First-principles data

LDA run on NiPdAl2Pb2 (P-4m2) (remark: doubtful: it includes the strain energy of another functional's geometry) finished: enthalpy of mixing ΔH_mix from the F-43m end members NiAlPb and PdAlPb = 2.650 meV atom⁻¹